Simulation summary

At the r2SCAN+rVV10 level, Sb2Se [P-3m1, no. 164] shows a density of 6.15 g/cm³, an energy above competing phases of 20 meV/atom, a cohesive energy of 2.90 eV/atom and a states at Fermi level of 0.04 per eV per atom.
According to r²SCAN, Pd6SnSb [P4/mmm] has a shear modulus of 53 GPa and a Young's modulus of 144 GPa.